compound; functional; remark; result
cubic PtSn2 (110) contact on cubic zinc sulfide (110); r2SCAN+rVV10 with HSE06 band edges; this method failed a lab check: a barrier's change between two metals on one substrate; "Ec − EF at the interface 1.81 eV; EF − Ev at the interface 1.60 eV"
full-Heusler Co2MnGe (110) on a cubic Co2MnSi (110) substrate; r2SCAN+rVV10; -; "work of separation W_sep 5.14 J/m²; shortest distance across the interface 2.40 Å; CPD -0.0937 eV"
cubic indium antimonide (110) on a cubic SrN2O6 (110) substrate; r2SCAN+rVV10; -; "work of separation W_sep 0.295 J/m²; shortest distance across the interface 2.36 Å; interface dipole barrier 0.0657 eV"
P3121 BaZnO2(01-12) on Pbca PdSe2(001); r2SCAN+rVV10; -; "work of separation W_sep 0.717 J/m²; shortest distance across the interface 1.87 Å; interface dipole barrier -0.979 eV"
3C-Ag (111) contact on B3 aluminum antimonide (110); r2SCAN+rVV10 with HSE06 band edges; this method failed a lab check: a barrier's change between two metals on one substrate; "Ec − EF at the interface 1.03 eV; EF − Ev at the interface 0.527 eV"
film of palmierite-type barium orthovanadate (0001) on rhombohedral alumina (0001); r2SCAN+rVV10 with HSE06 band edges; -; "valence band offset (film relative to the substrate) 0.0157 eV; conduction band offset (film relative to the substrate) -2.84 eV"
CaF2-type nickel disilicide (111) on a hexagonal terbium (0001) substrate, fit 3; r2SCAN+rVV10; -; "work of separation W_sep 3.92 J/m²; shortest distance across the interface 2.83 Å; CPD 1.06 eV"
tetragonal neodymium oxybromide (001) on a cubic barium stannate (100) substrate; r2SCAN+rVV10; -; "work of separation W_sep 0.458 J/m²; shortest distance across the interface 2.91 Å; interface dipole barrier -1.14 eV"
face-centered cubic aluminum (110) on a monoclinic Nb2Se3 (10-1) substrate; r2SCAN+rVV10; -; "work of separation W_sep 0.889 J/m²; shortest distance across the interface 2.50 Å; CPD -0.536 eV"
P-3m1 Co2AlSi2(0001) on Fm-3m Au(111); r2SCAN+rVV10; -; "work of separation W_sep 2.33 J/m²; shortest distance across the interface 2.36 Å; CPD -0.195 eV"
I41/amd Sn(101) on Cmce P(010); r2SCAN+rVV10; this method failed a lab check: work of separation; work of separation W_sep 0.505 J/m²
Fm-3m PbS(100) on F-43m VFeSb(100); r2SCAN+rVV10; -; "work of separation W_sep 2.05 J/m²; shortest distance across the interface 2.32 Å; interface dipole barrier -0.220 eV"